formula	space group	case	method	remark	result
hexagonal SrNiCuSi(112̄0) surface	P6̄m2	10.1-Å-thick slab	DFT-r2SCAN	-	γ_surf 1.2 J/m2
orthorhombic La₃AuAg₃(100) surface	Imm2	5.6-Å-thick slab	DFT-PBEsol	-	γ_surf 1.0 J/m2
orthorhombic ordered Hf₀.₇₅Zr₀.₂₅Ru	Pmmm	neutral point defect Va_Ru (next to 8 Hf), 32-atom simulation cell, with respect to the elemental phases	DFT-r2SCAN	-	E_f 2.6 eV
triclinic Mg₂Ta₂O₇	P1̄	-	DFT-r2SCAN	doubtful	directionally averaged hole effective mass (harmonic mean) 2.408 m_e
Mg5TiIr6	-	(001) film, about 13 Å thick ({110} on the underlying cubic axes), with In for the outermost Mg	DFT-HSE06	-	theoretical bandgap energy 0.0 eV
triclinic Cs₂ThH₂S₄(110) surface	P1̄	13.1-Å-thick slab	MACE-MPA-0 (machine-learned potential)	-	γ_surf 0.3 J/m2
orthorhombic Ca₂Pd₂Cu(100) surface	Immm	6.4-Å-thick slab	HISS	-	workfunction 3.3 eV
tetragonal ScSnTe	P4/nmm	point defect In_Sc, 1 out of 8	DFT-PBEsol	-	substitution energy 3.0 eV
NaSnBr3	-	Cl substituting for Br (next to 3 Na and 3 Sn) in a sheet, 1 in 12	HISS+SOC	-	E_vac − E_CBM 3.8 eV
Ti₂Al	-	(010)-oriented slab, roughly 9 Å in thickness, outermost Al sites occupied by In	DFT-PBEsol	-	net spin moment 0.1 Bohr magnetons per atom
orthorhombic CaPtAl(100) surface	Pnma	7.1-Å-thick slab	DFT-r2SCAN	-	average nearest-neighbor distance 2.630 Å; film thickness measured between the outermost atomic centers 6.056 Å; shortest nearest-neighbor distance 2.413 Å
monoclinic WSTe	Pm	-	PET-OMat-S+D3(BJ) (machine-learned potential)	-	atomic volume 21 Å³/atom
tetragonal YNbSn	P4/nmm	neutral point defect Nb_Y, 24-atom simulation cell, with respect to the elemental phases	r²SCAN+D3(BJ)-ATM	-	E_f 1.8 eV
tetragonal Y₄ScS₄(110) surface	I4/m	11.9-Å-thick slab	r²SCAN+SOC	-	γ_surf 1.1 J/m2
hexagonal BaAu₃Bi₃(0001) surface	P6₃/m	7.2-Å-thick slab	DFT-PBEsol	-	average nearest-neighbor distance 2.874 Å; film thickness measured between the outermost atomic centers 5.584 Å; shortest nearest-neighbor distance 2.785 Å
orthorhombic Pd₅Ag₃(110) surface	Fmmm	11.4-Å-thick slab	DFT-PBEsol	-	density of states within about 0.2 eV of the Fermi energy 0.877 states/eV per atom
rhombohedral VHf₂TaC₄	R3̄m	neutral point defect Nᵢ, 32 atoms per supercell	r²SCAN+SOC	-	density of states within about 0.4 eV of the Fermi energy 0.307 states/eV per atom
MnNiGe	Pnma	(001) surface, 3.5 Å film	DFT-HSE06	-	workfunction 4.1 eV
α-TiCr₂	-	point defect Na_Cr, 1 out of 16	r²SCAN+rVV10	-	density of states within about 0.4 eV of the Fermi energy 0.872 states/eV per atom
orthorhombic Cu₄In₃Sn	Pmm2	point defect Ga_In (site 2 of 3), 1 out of 12	DFT-r2SCAN	-	density of states within about 0.4 eV of the Fermi energy 0.287 states/eV per atom
hexagonal TaIrRh(101̄0) surface	P6₃/mmc	15.2-Å-thick slab	vdW-DF2	-	density of states within about 0.2 eV of the Fermi energy 0.730 states/eV per atom
monoclinic In₂Ga₂Al₃As₇	Cm	point defect P_As (site 3 of 4), 1 out of 14	PBEsol+D3(BJ)	doubtful: it includes the strain energy of another functional's geometry	substitution energy -0.1 eV
orthorhombic Mg₃LaY₂Ir₃	Amm2	-	DFT (LDA)	-	density of states within about 0.2 eV of the Fermi energy 0.512 states/eV per atom
CsSnF3	Pnma	(010) surface, 4.5 Å film	HISS+SOC	-	theoretical smallest direct gap 5.623 eV
ZrTiC2	R-3m	(11-20) surface, 6.4 Å film	r²SCAN+rVV10	-	theoretical bandgap energy 0.0 eV
rhombohedral MnFe₂Ni	R3̄m	-	DFT-HSE06	-	net spin moment 2.5 Bohr magnetons per atom
stannite Cu2HgSiTe4	I-42m	(100) surface, 6.1 Å film	DFT-HSE06	-	IP 5.4 eV
cubic LaTa₄O₁₂	Im3̄m	point defect Sb_Ta, 1 out of 8	DFT-PBEsol	-	substitution energy 5.5 eV
Mo4Rh5Zn	P4/mmm	(110) surface, 5.8 Å film	HSEsol	-	theoretical bandgap energy 0.0 eV
SrTeF6	C2/m	(100) surface, 8.9 Å film	DFT-r2SCAN	-	γ_surf 0.1 J/m2
trigonal La₉Al₃N₂	P3̄m1	point defect Ga_Al (site 2 of 2), 1 out of 6	DFT-r2SCAN	-	lattice parameter along the a axis 7.176 Å; lattice parameter c 8.810 Å; mean dopant-site bond length (CN = 12) 3.591 Å; change in cell volume per atom -0.419 %
cubic CrAsTe	P2₁3	neutral point defect As_Cr, 24 atoms per supercell	r²SCAN+rVV10	-	theoretical HOMO-LUMO gap 0.121 eV